Calculated properties

- BrCo2P (11-20) surface in P-6m2, 9.6 Å thick layer: DFT (PBEsol) mean distance to the nearest neighbour 2.211 Å, distance between the film's outermost nuclei 9.412 Å, shortest distance between two atoms 2.120 Å
- magnesium metagermanate (100) surface in C2/m, 16.0 Å thick layer: DFT (PBEsol) mean distance to the nearest neighbour 1.867 Å, distance between the film's outermost nuclei 14.81 Å, shortest distance between two atoms 1.740 Å
- ordered MoSi0.5Ge0.5, (100) slab, roughly 10 Å in thickness, outermost Mo sites occupied by V: DFT (PBE) mean distance to the nearest neighbour 2.504 Å, height between the outermost atoms 8.405 Å, distance from a replaced site to the nearest atom of the rest of the film 2.424 Å
- La2ScInO6 in P21/c, (010) surface, 8.8 Å film: DFT (PBEsol) mean distance to the nearest neighbour 2.125 Å, distance between the film's outermost nuclei 7.636 Å, shortest distance between two atoms 1.980 Å